Calculated properties

We ran DFT (r2SCAN) on tetragonal Sn4AuCu3Sr2 (P-4m2, No. 115) and found that its absolute value of eQV_zz/h at the gold nucleus is 38.0 MHz and its highest Au NQR frequency is 19.0 MHz.
We ran r2SCAN+rVV10 on Rb2HgCdBr6 (C2/m) and found that its absolute value of eQV_zz/h at the mercury nucleus is 203 MHz and its highest Hg NQR frequency is 105 MHz.
We ran DFT (r2SCAN) on orthorhombic Ga2AuCs (Cmcm, No. 63) and found that its absolute value of eQV_zz/h at the gold nucleus is 315 MHz and its highest Au NQR frequency is 158 MHz.
When tetragonal Zn2Pt4HfMg (P4/mmm, No. 123) is calculated with DFT (r2SCAN), the absolute value of eQV_zz/h at the hafnium nucleus is 260 MHz, the highest Hf NQR frequency is 55.8 MHz, the Pt-site V_zz is -15.2 ×10²¹ V/m² and the (V_xx − V_yy)/V_zz at the Pt site is 0.47.
We ran DFT (r2SCAN) on orthorhombic IrCoFeNb (Pmmm, No. 47) and found that its absolute value of eQV_zz/h at the iridium nucleus is 162 MHz and its highest Ir NQR frequency is 83.3 MHz.
When CsAg2AuTe2 (C2/m) is calculated with r2SCAN+rVV10, the absolute value of eQV_zz/h at the gold nucleus is 305 MHz and the highest Au NQR frequency is 153 MHz.
When tetragonal ZnIr2Sc (P4/mmm, No. 123) is calculated with DFT (r2SCAN), the absolute value of eQV_zz/h at the iridium nucleus is 65.5 MHz and the highest Ir NQR frequency is 32.8 MHz.
When SrAu2ZnGa2 (P-3m1) is calculated with DFT (r2SCAN), the absolute value of eQV_zz/h at the gold nucleus is 132 MHz and the highest Au NQR frequency is 66.2 MHz.
When rhombohedral AuIr2Y4 (R-3m, No. 166) is calculated with DFT (r2SCAN), the absolute value of eQV_zz/h at the gold nucleus is 6.38 MHz and the highest Au NQR frequency is 3.19 MHz.
When orthorhombic IrRh4Mn (Cmmm, No. 65) is calculated with DFT (r2SCAN), the absolute value of eQV_zz/h at the iridium nucleus is 125 MHz and the highest Ir NQR frequency is 62.9 MHz.
When Rb2OsO2F4 (C2/m) is calculated with DFT (r2SCAN), the absolute value of eQV_zz/h at the osmium nucleus is 1030 MHz and the highest Os NQR frequency is 515 MHz.
When tetragonal Ga2PdIrSr (P4/nmm, No. 129) is calculated with DFT (r2SCAN), the absolute value of eQV_zz/h at the iridium nucleus is 496 MHz and the highest Ir NQR frequency is 248 MHz.
We ran DFT (r2SCAN) on hexagonal Al5GaSrBa4 (P-6m2, No. 187) and found that its absolute value of eQV_zz/h at the gallium nucleus is 25.2 MHz and its highest Ga NQR frequency is 12.6 MHz.
When tetragonal Au2Ni (I4/mmm, No. 139) is calculated with DFT (r2SCAN), the absolute value of eQV_zz/h at the gold nucleus is 35.2 MHz and the highest Au NQR frequency is 17.7 MHz.
We ran DFT (r2SCAN) on monoclinic ZnSr3Ba (C2/m, No. 12) and found that its absolute value of eQV_zz/h at the zinc nucleus is 7.68 MHz and its highest Zn NQR frequency is 2.19 MHz.
We ran r2SCAN+rVV10 on orthorhombic HgCsPo (Immm, No. 71) and found that its absolute value of eQV_zz/h at the mercury nucleus is 495 MHz and its highest Hg NQR frequency is 249 MHz.